First-principles data

Crystal	Method	Remark	ΔH‡ (298 K), one step, relative to separated reactants [kJ mol⁻¹]
gas-phase reaction PdCp(allyl) + NH3 → PdCp(NH2) + propene	r2SCAN-D4//PBE0-D3(BJ)	not checked against measurements; the saddle lies below the separated products; the barrier from the reactants' complex may be much higher	76.8